Computed values

Task: estimate the hybrid DFT (HSE06) result for the F_O defect in monoclinic ZrHfO₄ (space group Pc, No. 7) (polar orthorhombic phase, Hf and Zr in alternate (001) planes, charge 0, spin 1/2, on the O site with 1 Hf and 2 Zr at a mean 2.11 Å, about C1 symmetry, nucleus: Zr with 7 O at 2.07 to 2.22 Å, 3.33 Å from the atom with the most spin) (remark: hardly checked against measurements for such a metal; the orbital term is left out, and may be large; the isotropic part lacks core polarization).
Answer: ⁹¹Zr anisotropic hyperfine coupling constant b (A∥ = a + 2b) -3.03 MHz

Task: estimate the PBEsol on HSE06 geometries result for the Mg_Zr defect in monoclinic ZrO₂ (charge -1, spin 1/2, about C1 symmetry, nucleus: Zr with 7 O at 2.05 to 2.25 Å, 2.25 Å from the atom with the most spin) (remark: this charge is never the stable one; the isotropic part lacks core polarization).
Answer: ⁹¹Zr anisotropic hyperfine coupling constant b (A∥ = a + 2b) 0.38 MHz